{"compound": "K2BaTa2O7", "space_group": "I4/mmm", "method": "r²SCAN shifted to the HSE06 gap", "direct optical absorption onset E_onset at 1 μm⁻¹ [eV]": 4.74, "computed absorption edge offset above Eg [eV]": 1.16, "direct optical absorption onset E_onset at 10 μm⁻¹ [eV]": 4.91, "coefficient of direct absorption for 589 nm light [per μm]": 0.00, "ideal solar cell efficiency for a 0.5 μm thick absorber with direct absorption only [%]": 0.0}
{"compound": "C9H14ClNO6", "space_group": "C2/c", "method": "r²SCAN+rVV10", "N 2p orbital occupancy per atom": 3.5, "N 2p-band center vs. VBM (occupied states) [eV]": -6.31, "Cl 3p orbital occupancy per atom": 5.7, "Cl 3p-band center vs. VBM (occupied states) [eV]": -0.26}